{"compound": "atomic S on the Si-terminated hexagonal MoSi2(10-11) surface", "system": "1.4 S atoms/nm², most stable site", "method": "rev-vdW-DF2", "S vibrational frequency (lowest of three modes, frozen lattice) [cm-1]": 199, "wavenumber ν̃ of the second highest of three localised sulfur vibrations in a static lattice [cm-1]": 245, "highest of the three S normal-mode frequencies in a rigid host [cm-1]": 311}
{"compound": "an extra S atom in amorphous Ta4N5", "system": "in one cell, at the highest saddle of the easiest endless path, with nearby atoms N 1.60, Ta 2.45, Ta 2.47, Ta 2.66, Ta 2.92, Ta 3.12 Å away", "method": "DFT-r2SCAN", "remark": "a learned potential made the glass; no mode is imaginary here, as the unstable one also moves the host", "S vibrational frequency (frozen host, lowest of three modes) [cm-1]": 252, "frozen-host S vibrational frequency ν_2 (second of three in ascending order) [cm-1]": 363, "highest of the three normal-mode frequencies of sulfur in a rigid host [cm-1]": 577}
{"compound": "atomic S on the Mo(100) surface", "system": "1.3 S atoms/nm², most stable site", "method": "rev-vdW-DF2", "S vibrational frequency (lowest of three modes, frozen lattice) [cm-1]": 228, "wavenumber ν̃ of the second highest of three localised sulfur vibrations in a static lattice [cm-1]": 229, "highest of the three S normal-mode frequencies in a rigid host [cm-1]": 241}
{"compound": "S(ads) on the Rh (110) facet", "system": "lowest-energy site at a coverage of 1.6 S/nm²", "method": "rev-vdW-DF2", "S vibrational frequency (lowest of three modes, frozen lattice) [cm-1]": 88, "wavenumber ν̃ of the second highest of three localised sulfur vibrations in a static lattice [cm-1]": 136, "highest of the three S normal-mode frequencies in a rigid host [cm-1]": 284}
{"compound": "S(ads) on the Ti (0001) facet", "system": "lowest-energy site at a coverage of 1.9 S/nm²", "method": "rev-vdW-DF2", "remark": "magnetic, but relaxed without spin", "S vibrational frequency (lowest of three modes, frozen lattice) [cm-1]": 112, "wavenumber ν̃ of the second highest of three localised sulfur vibrations in a static lattice [cm-1]": 236, "highest of the three S normal-mode frequencies in a rigid host [cm-1]": 295}
{"compound": "atomic S on the Al-terminated γ-TiAl(110) surface", "system": "indices of the four-atom cell, 1.5 S atoms/nm², most stable site", "method": "rev-vdW-DF2", "S vibrational frequency (lowest of three modes, frozen lattice) [cm-1]": 133, "wavenumber ν̃ of the second highest of three localised sulfur vibrations in a static lattice [cm-1]": 243, "highest of the three S normal-mode frequencies in a rigid host [cm-1]": 257}